Simulation summary

rev-vdW-DF2 predicts that the reaction AlH3* → AlH2* + H* on Rh(111) (remark: this method missed its lab check) has a forward activation barrier from the adsorbed reactant of 0.03 eV and a transition-state energy referenced to the vapour-phase reactant of -3.71 eV.
r2SCAN+rVV10 gives iPrOH adsorbed on amorphous SiO2 with 4.1 OH per nm² (molecular adsorption, coverage 0.69 nm⁻²) (remark: this method missed its lab check; one small patch, and a learned potential made the glass; the surface is metastable, as it has a lower form) a binding energy to the surface (negative if bound) of -1.09 eV.
DFT-r2SCAN predicts that Fe at a substitutional site in cubic silver [No. 225] (remark: a doubtful electronic state; the same calculation in PBEsol missed its lab check) has a defect relaxation volume of -3.4 Å^3, a dE_f/dε for biaxial strain in the (111) plane, tension positive of 24 meV/% and a dE_f/dε (uniaxial stress ∥ [100], tensile ε > 0) of 3 meV/%.
RPBE + Boltzmann transport predicts that L12 scandium trialuminide [No. 221] (remark: the same calculation in r2SCAN missed its lab check) has an electron mean free path λ at 295 K, from the ρλ product and the phonon-limited resistivity of 18.4 nm and a current-weighted electron MFP at 295 K of 20.0 nm.